Calculated properties

formula	space group	case	functional	1/τ_POP (electrons, pure crystal, 900 K) [per ps]	thermoelectric power from AMSET for 10¹⁹ electrons/cm³ at 900 K [uV/K]
CdSb2Br2	R-3m	temperature: 900, bands: hse06, carriers: electrons, doping: 19	AMSET without the carriers' screening of phonons (r2SCAN's bands fitted to HSE06's, with spin-orbit coupling)	135.9	-274
ZnSb2	P41212	temperature: 900, bands: hse06, carriers: electrons, doping: 19	AMSET without the carriers' screening of phonons (r2SCAN's bands fitted to HSE06's, with spin-orbit coupling)	20.4	-513